DFT results

## hcp Pb in P63/mmc, (0001) surface, 17.9 Å film
DFT (PBE) results
work function φ: 3.77 eV
experiment: Pb (Fm-3m): work function 4 eV (photoelectric)

## cubic BaHg in Pm-3m, cubic, (110) slab, 8.7 Å film
DFT (PBEsol) results
work function φ: 2.58 eV

## cubic Li2PtSb in F-43m, cubic, neutral antisite Li on the Pt sublattice (LiPt), 32-atom cell
optB88-vdW results
density of states N(E) averaged over approximately E_F ± 0.4 eV: 0.280 states/eV per atom

## Si2As2O in Cmc21, (010) surface, 12.6 Å film
HSE06@PBE results
ionization potential (IP): 5.32 eV

## cinnabar CdTe, (10-10) slab, 5.2 Å film
PBE+D3 results
conduction band minimum below the vacuum level: 3.83 eV
experiment: CdTe (cubic, F-43m): electron affinity 4.4 eV

## Si3GeC2 in Cc
PET-OMat-S (machine-learned potential) results
remark: without LO-TO splitting
highest optical phonon frequency at Γ: 746 cm-1

## orthorhombic CsSi in Cmcm, orthorhombic, (001) slab, 7.8 Å film
SCAN results
conduction band minimum below the vacuum level: 1.92 eV

## GaAlAs2 in R3m, (11-20) surface, 6.0 Å film
DFT (r2SCAN) results
average nearest-neighbor distance: 2.438 angstrom
separation of the film's two opposite outermost atomic planes: 4.479 angstrom
minimum distance between any two atoms: 2.418 angstrom

## WMoSe4 in P-3m1, neutral Mo vacancy, 36-atom cell, from the pure elements
MACE-MPA-0+D3(BJ) (machine-learned potential) results
E_form: 3.79 eV

## InSb-I, (110) slab, 6.9 Å film
DFT (LDA) results
ionization potential (IP): 4.69 eV
experiment: ionisation energy 4.77 eV (single crystal, (110) face, 300 K, p-type, 5e14 cm-3, photoelectric emission)

## In2GaTe2Se in P3m1, Si substituting for Ga, 1 in 4
DFT (r2SCAN) results
density of states N(E) averaged over approximately E_F ± 0.4 eV: 0.362 states/eV per atom

## triclinic MnAlO3 in P-1, triclinic, N replacing O (NO) (site 2 of 3), 1 in 18
DFT (PBE) results
total spin moment m_s of the cell: 1 μB
largest local magnetic moment (spin contribution): 3.092 μB

## rhombohedral ordered Ga1.5Al0.5O3 in R3, rhombohedral, Sn replacing Ga (SnGa) (site 1 of 3), 1 in 12
DFT (r2SCAN) results
a: 4.982 angstrom
unit-cell parameter c: 13.42 angstrom
average nearest-neighbor distance at the 6-coordinate dopant site: 2.148 angstrom
atomic volume change ΔΩ/Ω_0: 2.891 %

## rhombohedral Sb2Se3, nanosheet, 3 layers
PBE+D3(BJ) results
energy of cleavage: 0.42 J m⁻²

## rhombohedral CdHfCl6 in R3, rhombohedral, nanosheet, 1 layer
MACE-MPA-0+D3(BJ) (machine-learned potential) results
ΔH_f: -1.73 eV atom⁻¹

## orthorhombic Cd2ZnS2Se in Imm2, orthorhombic, (010) slab, 18.2 Å film
SCAN results
conduction band minimum below the vacuum level: 4.24 eV

## rhombohedral InCu3O2 in R-3m, rhombohedral, (0001) slab, 6.5 Å film
SevenNet-0 (machine-learned potential) results
γ_surf: 0.24 J m⁻²

## hexagonal AgIn3 in P63/mmc, hexagonal, Co replacing Ag (CoAg), 1 in 6
DFT (PBEsol) results
a: 8.833 angstrom
unit-cell parameter c: 3.009 angstrom
average nearest-neighbor distance at the 8-coordinate dopant site: 2.757 angstrom
atomic volume change ΔΩ/Ω_0: -2.389 %

## orthorhombic AgCuS in Pnma, orthorhombic, (010) slab, 7.9 Å film
DFT (PBEsol) results
γ_surf: 0.35 J m⁻²

## RuNiSi4, (101) film, about 13 Å thick ({111} on the underlying cubic axes), with Ge for the outermost Si
vdW-DF-cx results
density of states N(E) averaged over approximately E_F ± 0.2 eV: 0.299 states/eV per atom

## monoclinic ordered Sb2Se1.5Te1.5 in C2/m, monoclinic
DFT (PBE) results
remark: doubtful: it includes the strain energy of another functional's geometry
ΔH_f: -0.16 eV atom⁻¹

## PbBr2 in P42/mnm, (100) surface, 17.6 Å film
DFT (PBEsol) results
γ_surf: 0.14 J m⁻²

## cubic AlSb in F-43m, cubic, (110) slab, 17.4 Å film
DFT (PBE) results
ionization potential (IP): 4.65 eV
experiment: ionisation energy 5.15 eV (single crystal, (110) face, photoelectric threshold)

## Mo3Se4S2, sheet
hybrid DFT (HSE06) results
conduction band minimum below the vacuum level: 3.91 eV

## rhombohedral MgCu3 in R-3m, rhombohedral, (11-20) slab, 5.4 Å film
DFT (PBEsol) results
γ_surf: 1.15 J m⁻²

## trigonal ordered Al0.5Ga0.5N in P3m1, trigonal, neutral antisite Al on the Ga sublattice (AlGa), 36-atom cell
DFT (LDA) results
average displacement of first-nearest-neighbor atoms away from the defect site: -0.043 angstrom
max. displacement of host atoms: 0.051 angstrom

## tetragonal LaCu2Si2 in I4/mmm, tetragonal, (100) slab, 8.2 Å film
DFT (PBEsol) results
computed band-gap energy: 0.00 eV
experiment: bulk LaCu2Si2 (ThCr2Si2 type, I4/mmm): band gap 0 eV (a metal, no gap)

## monoclinic ordered Mg0.5Zn0.5Cl2 in C2/m, monoclinic, nanosheet, 1 layer
PBEsol+D3 results
conduction band minimum below the vacuum level: 3.35 eV

## Al6O in R-3m, N substituting for O, 1 in 4
SCAN results
remark: doubtful: it includes the strain energy of another functional's geometry
substitution energy: 3.52 eV

## Cu2WS4, As substituting for S in a sheet, 12.5% As
HSE03 results
remark: doubtful
conduction band minimum below the vacuum level: 5.35 eV

## orthorhombic Ga4AlP4As in Imm2, orthorhombic, (100) slab, 3.9 Å film
PBE+D3(BJ) results
computed smallest valence-to-conduction band gap at the same k-point: 1.780 eV

## ScGaN2 in P2/m
PET-MAD-S 1.6 (machine-learned potential) results
mean atomic volume: 10.4 Å³ per atom